Computed values

DFT-PBEsol gives TiZrSn2S8 (C2/m) a mixing energy relative to TiSn3S8 and TiZr3S8 in the R-3m structure of 31.57 meV per atom.
r2SCAN+rVV10 gives Ge substituting for As (Ge_As) (site 4 of 5) in Al7P2As5 (R3m) (1 of 15 replaced) (remark: doubtful: the moment doesn't fit the electron count, so bands are partly filled on this k-mesh) a net spin magnetization integrated over the cell of 0.556 μ_B and a largest on-site spin moment of 0.069 μ_B.
HSE06@PBE predicts that the (100) surface of Al3B2P5 (Imm2) (5.4 Å film) has a calculated Eg^dir of 0.750 eV.
DFT-PBEsol predicts that a (100) film of InGaO3 (about 13 Å thick (on the ordered crystal's own axes), with Gd for the outermost In) has a mean nearest-neighbour (NN) spacing of 1.903 angstrom, a thickness t measured between outermost atomic centres of 10.90 angstrom and a nearest-neighbour separation between a substitutional atom and the host film of 2.204 angstrom.